Computed values

Crystal & Space group & Theory & Result \\
\hline
trigonal InAlPSb & P3m1 & MACE-MPA-0 (machine-learned potential) & formation enthalpy -0.2 eV per atom \\
hexagonal TiWCP & P-6m2 & PBE & unit-cell edge length a 3.188 Å; c lattice constant 11.43 Å; ρ 9.073 g/cm3; avg. NN distance r$_{NN}$ 2.251 Å; shortest C–neighbor distance in the first coordination shell 2.159 Å; first-shell C bond distance (max.) 2.168 Å \\